Simulation summary

Calculations on PuCs$_2$I$_2$Cl$_4$ (I4/mmm, No. 139) with r²SCAN+rVV10 yield a net spin moment of 0.0 μB per atom. Calculations on CsO$_8$ (C2/m, No. 12) with r²SCAN yield a net spin moment of 0.0 μB per atom. Calculations on AlFeF$_6$ (R$\bar{3}$, No. 148) with r²SCAN+U yield a net spin moment of 0.0 μB per atom. With r²SCAN+U, we obtain for LiCuFeO4 (Imma) a net spin moment of 0.0 μB per atom. Calculations on Zr$_6$NiBr$_{15}$ (Im$\bar{3}$m, No. 229) with r²SCAN+rVV10 yield a net spin moment of 0.0 μB per atom. With r²SCAN, we obtain for PtEuGe (P2$_1$3, No. 198) a net spin moment of 2.3 μB per atom. With r²SCAN+rVV10, we obtain for Np$_2$CdCs$_2$Se$_6$ (C2/m, No. 12) a net spin moment of 0.0 μB per atom. Calculations on EuRhF6 (Fm-3m) with r²SCAN yield a net spin moment of 0.8 μB per atom.